DFT results

PBEsol on HSE06 geometries gives the Fe interstitial in GaAs (gallium monoarsenide) (charge +2, spin 2, about C3v symmetry, nucleus: As with 4 Ga at 2.43 to 2.46 Å, 4.7 Å from the atom with the most spin, mean of 3 alike) (remark: the isotropic part lacks core polarization; in a test radical the isotropic part was over 25% off the all-electron value) an isotropic ⁷⁵As hyperfine coupling a of 2.68 MHz and an axial ⁷⁵As hyperfine coupling b (A∥ = a + 2b) of 1.00 MHz.